First-principles data

Task: estimate the r2SCAN+rVV10 result for C₁₁H₉ClN₂ [P1̄, No. 2].
Answer: linear pressure coefficient of Eg -199 meV/GPa, theoretical slope of Eg versus the natural logarithm of volume 2.32 eV, theoretical hydrostatic deformation potential of the lowest direct gap (dE/d ln V) 1.18 eV and bulk modulus −V(∂P/∂V) 11.6 GPa

Q: What does r²SCAN give for the gold antimonide Au₄Sb [I4/m, No. 87]?
A: The number of 5d electrons per gold atom in filled states is 9.7, the mean energy of the filled gold 5d states measured from the Fermi level is -4.50 eV, the number of 5s electrons per antimony atom in filled states is 1.9, the mean energy of the filled antimony 5s states measured from the Fermi level is -9.31 eV, the number of 5p electrons per antimony atom in filled states is 3.4 and the mean energy of the filled antimony 5p states measured from the Fermi level is -4.40 eV.